When V_O with added N near the a-HfO<sub>2</sub>/a-In<sub>3</sub>GaZn<sub>2</sub>O<sub>8</sub> interface (0.5 Å into the amorphous In3GaZn2O8 from interface 2) is calculated with r2SCAN meta-GGA (remark: one site in one model; the glass itself may hold the carrier; the defect moves or rebonds away from this site; the same calculation in HSE06 missed its lab check), the (+5/+1) charge transition level above the a-In<sub>3</sub>GaZn<sub>2</sub>O<sub>8</sub> VBM is 0.55 eV.